Calculated properties

r2SCAN + spin-orbit coupling run on triclinic Bi₂O₂(SO₃) (P1) finished: n_i(900 K) = 8.3e+14 per cm³
r2SCAN meta-GGA run on tetragonal Ag₂MgSiS₄ (I4̄2m) finished: frequency of the highest phonon mode = 544 cm⁻¹, highest long-wavelength LO phonon frequency ω_LO = 543 cm⁻¹, mean phonon frequency = 224 cm⁻¹, Debye characteristic temperature from the first moment of the phonon spectrum = 429 K, largest frequency gap in the phonon band structure = 81 cm⁻¹, zero-point vibrational energy = 41.6 meV atom⁻¹
r2SCAN meta-GGA run on triclinic Tm₂Cu(SO₄)₂(TeO₃)₂ (P1̄) finished: root-mean-square displacement of Tm along one axis at 298 K = 0.077 Å, root-mean-square displacement of Cu along one axis at 298 K = 0.083 Å, root-mean-square displacement of Te along one axis at 298 K = 0.077 Å, root-mean-square displacement of S along one axis at 298 K = 0.079 Å, root-mean-square displacement of O along one axis at 298 K = 0.102 Å
r2SCAN meta-GGA run on cubic Pd₂Sc₂O₇ (Fd3̄m) finished: cell volume per atom = 10.7 Å^3/atom